{"formula": "Cu2AgPt9", "sg": "#123", "case": "indium replacing silver, site fraction 1/4", "xc": "r2SCAN+SOC", "electronic density of states near the Fermi level (within about 0.4 eV) [states/eV per atom]": 0.829}